pair of neutral Se and Tl atoms in vacuum, lowest electronic state found, relative to the separate atoms; scalar-relativistic PBE0 (remark: not checked against measurements; lacks spin-orbit coupling, which matters here); interaction potential at an internuclear distance of 1.1 Å 146.2 eV; interaction potential at an internuclear distance of 1.2 Å 93.03 eV; interaction potential at an internuclear distance of 1.3 Å 59.62 eV; interaction potential at an internuclear distance of 1.4 Å 38.11 eV; interaction potential at an internuclear distance of 1.5 Å 23.99 eV; interaction potential at an internuclear distance of 1.6 Å 14.61 eV
pair of neutral Pd and W atoms in vacuum, lowest electronic state found, relative to the separate atoms; scalar-relativistic CCSD(T) (remark: not checked against measurements); interaction potential at an internuclear distance of 0.4 Å 7669.8 eV; interaction potential at an internuclear distance of 0.45 Å 5303.2 eV; interaction potential at an internuclear distance of 0.5 Å 3738.9 eV; interaction potential at an internuclear distance of 0.6 Å 2007.4 eV; interaction potential at an internuclear distance of 0.7 Å 1145.2 eV; interaction potential at an internuclear distance of 0.8 Å 665.2 eV
pair of neutral C and La atoms in vacuum, lowest electronic state found, relative to the separate atoms; scalar-relativistic r2SCAN (remark: not checked against measurements; r2SCAN's free La atom has a configuration that isn't the lowest in CCSD(T)); interaction potential at an internuclear distance of 1.4 Å 2.288 eV; interaction potential at an internuclear distance of 1.5 Å -1.178 eV; interaction potential at an internuclear distance of 1.6 Å -3.219 eV
pair of neutral H and Sr atoms in vacuum, lowest electronic state found, relative to the separate atoms; scalar-relativistic Hartree-Fock (remark: not checked against measurements); interaction potential at an internuclear distance of 1.2 Å 6.163 eV; interaction potential at an internuclear distance of 1.3 Å 4.003 eV; interaction potential at an internuclear distance of 1.4 Å 2.379 eV; interaction potential at an internuclear distance of 1.5 Å 1.161 eV; interaction potential at an internuclear distance of 1.6 Å 0.258 eV
pair of neutral Al and Sb atoms in vacuum, lowest electronic state found, relative to the separate atoms; scalar-relativistic CCSD(T) (remark: not checked against measurements); interaction potential at an internuclear distance of 0.6 Å 736.9 eV; interaction potential at an internuclear distance of 0.7 Å 457.2 eV; interaction potential at an internuclear distance of 0.8 Å 280.7 eV; interaction potential at an internuclear distance of 0.9 Å 173.0 eV; interaction potential at an internuclear distance of 1 Å 109.4 eV; interaction potential at an internuclear distance of 1.1 Å 71.28 eV
pair of neutral In and I atoms in vacuum, lowest electronic state found, relative to the separate atoms; scalar-relativistic PBE0 (remark: not checked against measurements); interaction potential at an internuclear distance of 0.8 Å 741.3 eV; interaction potential at an internuclear distance of 0.9 Å 473.3 eV; interaction potential at an internuclear distance of 1 Å 300.0 eV; interaction potential at an internuclear distance of 1.1 Å 191.6 eV; interaction potential at an internuclear distance of 1.2 Å 124.2 eV; interaction potential at an internuclear distance of 1.3 Å 81.72 eV
pair of neutral Tc and In atoms in vacuum, lowest electronic state found, relative to the separate atoms; scalar-relativistic r2SCAN (remark: not checked against measurements); interaction potential at an internuclear distance of 0.35 Å 8336.8 eV; interaction potential at an internuclear distance of 0.4 Å 5714.3 eV; interaction potential at an internuclear distance of 0.45 Å 4086.4 eV; interaction potential at an internuclear distance of 0.5 Å 3026.9 eV; interaction potential at an internuclear distance of 0.6 Å 1735.3 eV; interaction potential at an internuclear distance of 0.7 Å 1005.2 eV
pair of neutral Ti and Cr atoms in vacuum, lowest electronic state found, relative to the separate atoms; scalar-relativistic ωB97M-V (remark: not checked against measurements); interaction potential at an internuclear distance of 0.2 Å 9939.2 eV; interaction potential at an internuclear distance of 0.25 Å 6173.2 eV; interaction potential at an internuclear distance of 0.3 Å 3974.0 eV; interaction potential at an internuclear distance of 0.35 Å 2656.6 eV; interaction potential at an internuclear distance of 0.4 Å 1850.9 eV; interaction potential at an internuclear distance of 0.45 Å 1341.4 eV
an isolated pair of neutral Kr and Hf atoms, lowest electronic state found, relative to the separate atoms; scalar-relativistic PBE0 (remark: not checked against measurements; lacks spin-orbit coupling, which matters here); interaction potential at an internuclear distance of 1.8 Å 10.08 eV; interaction potential at an internuclear distance of 2 Å 4.869 eV; interaction potential at an internuclear distance of 2.2 Å 2.413 eV; interaction potential at an internuclear distance of 2.4 Å 1.209 eV; interaction potential at an internuclear distance of 2.6 Å 0.648 eV; interaction potential at an internuclear distance of 2.8 Å 0.380 eV
pair of neutral K and Pb atoms in vacuum, lowest electronic state found, relative to the separate atoms; scalar-relativistic MP2 (remark: not checked against measurements; less sure, as one determinant describes the pair poorly); interaction potential at an internuclear distance of 0.5 Å 2177.0 eV
pair of neutral F and Cr atoms in vacuum, lowest electronic state found, relative to the separate atoms; scalar-relativistic r2SCAN (remark: not checked against measurements); interaction potential at an internuclear distance of 0.4 Å 916.7 eV; interaction potential at an internuclear distance of 0.45 Å 653.5 eV; interaction potential at an internuclear distance of 0.5 Å 463.6 eV; interaction potential at an internuclear distance of 0.6 Å 241.8 eV; interaction potential at an internuclear distance of 0.7 Å 134.1 eV; interaction potential at an internuclear distance of 0.8 Å 79.05 eV
pair of neutral Ga and Ta atoms in vacuum, lowest electronic state found, relative to the separate atoms; scalar-relativistic MP2 (remark: not checked against measurements; lacks spin-orbit coupling, which matters here); interaction potential at an internuclear distance of 1 Å 166.1 eV; interaction potential at an internuclear distance of 1.1 Å 104.5 eV; interaction potential at an internuclear distance of 1.2 Å 66.50 eV; interaction potential at an internuclear distance of 1.3 Å 42.83 eV; interaction potential at an internuclear distance of 1.4 Å 27.58 eV; interaction potential at an internuclear distance of 1.5 Å 17.68 eV
pair of neutral H and Os atoms in vacuum, lowest electronic state found, relative to the separate atoms; scalar-relativistic Hartree-Fock (remark: not checked against measurements; lacks spin-orbit coupling, which matters here); interaction potential at an internuclear distance of 1 Å 7.894 eV; interaction potential at an internuclear distance of 1.1 Å 3.961 eV; interaction potential at an internuclear distance of 1.2 Å 1.553 eV; interaction potential at an internuclear distance of 1.3 Å 0.123 eV
pair of neutral S and Fe atoms in vacuum, lowest electronic state found, relative to the separate atoms; scalar-relativistic PBE0 (remark: not checked against measurements); interaction potential at an internuclear distance of 0.2 Å 7953.0 eV; interaction potential at an internuclear distance of 0.25 Å 5035.6 eV; interaction potential at an internuclear distance of 0.3 Å 3290.3 eV; interaction potential at an internuclear distance of 0.35 Å 2234.8 eV; interaction potential at an internuclear distance of 0.4 Å 1560.1 eV; interaction potential at an internuclear distance of 0.45 Å 1116.8 eV
an isolated pair of neutral Kr and Rh atoms, lowest electronic state found, relative to the separate atoms; scalar-relativistic Hartree-Fock (remark: not checked against measurements); interaction potential at an internuclear distance of 2.2 Å 2.135 eV; interaction potential at an internuclear distance of 2.4 Å 1.130 eV; interaction potential at an internuclear distance of 2.6 Å 0.648 eV; interaction potential at an internuclear distance of 2.8 Å 0.403 eV; interaction potential at an internuclear distance of 3 Å 0.266 eV
an isolated pair of neutral Sc and Ta atoms, lowest electronic state found, relative to the separate atoms; scalar-relativistic ωB97M-V (remark: not checked against measurements; lacks spin-orbit coupling, which matters here); interaction potential at an internuclear distance of 1.6 Å 6.549 eV; interaction potential at an internuclear distance of 1.8 Å 1.439 eV; interaction potential at an internuclear distance of 2 Å -0.218 eV; interaction potential at an internuclear distance of 2.2 Å -0.461 eV
pair of neutral F and Ir atoms in vacuum, lowest electronic state found, relative to the separate atoms; scalar-relativistic CCSD(T) (remark: not checked against measurements); interaction potential at an internuclear distance of 0.6 Å 549.3 eV; interaction potential at an internuclear distance of 0.7 Å 304.3 eV
an isolated pair of neutral P and Os atoms, lowest electronic state found, relative to the separate atoms; scalar-relativistic Hartree-Fock (remark: not checked against measurements); interaction potential at an internuclear distance of 0.25 Å 10555.0 eV; interaction potential at an internuclear distance of 0.3 Å 6737.7 eV; interaction potential at an internuclear distance of 0.35 Å 4518.3 eV; interaction potential at an internuclear distance of 0.4 Å 3140.2 eV; interaction potential at an internuclear distance of 0.45 Å 2224.2 eV; interaction potential at an internuclear distance of 0.5 Å 1601.1 eV
pair of neutral Rh and Lu atoms in vacuum, lowest electronic state found, relative to the separate atoms; scalar-relativistic CCSD(T) (remark: not checked against measurements; less sure, as one determinant describes the pair poorly); interaction potential at an internuclear distance of 1.5 Å 12.36 eV; interaction potential at an internuclear distance of 1.6 Å 4.966 eV
pair of neutral Si and Rh atoms in vacuum, lowest electronic state found, relative to the separate atoms; scalar-relativistic PBE0 (remark: not checked against measurements); interaction potential at an internuclear distance of 1.1 Å 57.70 eV; interaction potential at an internuclear distance of 1.2 Å 33.88 eV; interaction potential at an internuclear distance of 1.3 Å 19.15 eV; interaction potential at an internuclear distance of 1.4 Å 9.943 eV; interaction potential at an internuclear distance of 1.5 Å 4.156 eV; interaction potential at an internuclear distance of 1.6 Å 0.542 eV
pair of neutral Sc and Zr atoms in vacuum, lowest electronic state found, relative to the separate atoms; scalar-relativistic PBE0 (remark: not checked against measurements); interaction potential at an internuclear distance of 2 Å -0.960 eV; interaction potential at an internuclear distance of 2.2 Å -1.430 eV
pair of neutral Cu and Mo atoms in vacuum, lowest electronic state found, relative to the separate atoms; scalar-relativistic MP2 (remark: not checked against measurements); interaction potential at an internuclear distance of 0.3 Å 7829.2 eV; interaction potential at an internuclear distance of 0.35 Å 5262.9 eV; interaction potential at an internuclear distance of 0.4 Å 3653.7 eV; interaction potential at an internuclear distance of 0.45 Å 2602.7 eV; interaction potential at an internuclear distance of 0.5 Å 1911.0 eV; interaction potential at an internuclear distance of 0.6 Å 1034.9 eV
an isolated pair of neutral Kr and Pb atoms, lowest electronic state found, relative to the separate atoms; scalar-relativistic ωB97M-V (remark: not checked against measurements; lacks spin-orbit coupling, which matters here); interaction potential at an internuclear distance of 3 Å 0.018 eV; interaction potential at an internuclear distance of 3.25 Å -0.059 eV
pair of neutral Ti and Pb atoms in vacuum, lowest electronic state found, relative to the separate atoms; scalar-relativistic ωB97M-V (remark: not checked against measurements; lacks spin-orbit coupling, which matters here); interaction potential at an internuclear distance of 1.6 Å 17.80 eV; interaction potential at an internuclear distance of 1.8 Å 7.691 eV; interaction potential at an internuclear distance of 2 Å 3.010 eV; interaction potential at an internuclear distance of 2.2 Å 0.529 eV; interaction potential at an internuclear distance of 2.4 Å -0.739 eV
an isolated pair of neutral Cs and Pt atoms, lowest electronic state found, relative to the separate atoms; scalar-relativistic MP2 (remark: not checked against measurements; lacks spin-orbit coupling, which matters here); interaction potential at an internuclear distance of 1.2 Å 138.2 eV; interaction potential at an internuclear distance of 1.3 Å 87.25 eV; interaction potential at an internuclear distance of 1.4 Å 54.77 eV; interaction potential at an internuclear distance of 1.5 Å 33.82 eV; interaction potential at an internuclear distance of 1.6 Å 20.19 eV; interaction potential at an internuclear distance of 1.8 Å 5.617 eV
pair of neutral N and Sr atoms in vacuum, lowest electronic state found, relative to the separate atoms; scalar-relativistic ωB97M-V (remark: not checked against measurements); interaction potential at an internuclear distance of 1.6 Å 0.825 eV; interaction potential at an internuclear distance of 1.8 Å -0.762 eV; interaction potential at an internuclear distance of 2 Å -1.029 eV
an isolated pair of neutral B and O atoms, lowest electronic state found, relative to the separate atoms; scalar-relativistic LDA (remark: not checked against measurements); interaction potential at an internuclear distance of 0.05 Å 8367.5 eV; interaction potential at an internuclear distance of 0.07 Å 5369.4 eV; interaction potential at an internuclear distance of 0.1 Å 3238.2 eV; interaction potential at an internuclear distance of 0.125 Å 2293.7 eV; interaction potential at an internuclear distance of 0.15 Å 1690.5 eV; interaction potential at an internuclear distance of 0.2 Å 990.8 eV
pair of neutral Br and W atoms in vacuum, lowest electronic state found, relative to the separate atoms; scalar-relativistic Hartree-Fock (remark: not checked against measurements); interaction potential at an internuclear distance of 0.35 Å 8846.4 eV; interaction potential at an internuclear distance of 0.4 Å 6043.3 eV; interaction potential at an internuclear distance of 0.45 Å 4263.9 eV; interaction potential at an internuclear distance of 0.5 Å 3061.3 eV; interaction potential at an internuclear distance of 0.6 Å 1601.2 eV; interaction potential at an internuclear distance of 0.7 Å 894.8 eV
pair of neutral Na and Zr atoms in vacuum, lowest electronic state found, relative to the separate atoms; scalar-relativistic r2SCAN (remark: not checked against measurements; r2SCAN's free Zr atom has a configuration that isn't the lowest in CCSD(T)); interaction potential at an internuclear distance of 1.4 Å 18.47 eV; interaction potential at an internuclear distance of 1.5 Å 12.50 eV; interaction potential at an internuclear distance of 1.6 Å 8.521 eV; interaction potential at an internuclear distance of 1.8 Å 4.084 eV; interaction potential at an internuclear distance of 2 Å 1.977 eV; interaction potential at an internuclear distance of 2.2 Å 0.839 eV
pair of neutral Cu and Hf atoms in vacuum, lowest electronic state found, relative to the separate atoms; scalar-relativistic PBE0 (remark: not checked against measurements); interaction potential at an internuclear distance of 0.8 Å 402.6 eV; interaction potential at an internuclear distance of 0.9 Å 235.0 eV
an isolated pair of neutral P and V atoms, lowest electronic state found, relative to the separate atoms; scalar-relativistic PBE0 (remark: not checked against measurements); interaction potential at an internuclear distance of 1.6 Å 1.714 eV; interaction potential at an internuclear distance of 1.8 Å -1.482 eV; interaction potential at an internuclear distance of 2 Å -2.490 eV
pair of neutral V and Sr atoms in vacuum, lowest electronic state found, relative to the separate atoms; scalar-relativistic MP2 (remark: not checked against measurements); interaction potential at an internuclear distance of 0.8 Å 313.8 eV; interaction potential at an internuclear distance of 0.9 Å 192.6 eV; interaction potential at an internuclear distance of 1 Å 123.1 eV; interaction potential at an internuclear distance of 1.1 Å 78.85 eV; interaction potential at an internuclear distance of 1.2 Å 50.83 eV; interaction potential at an internuclear distance of 1.4 Å 21.77 eV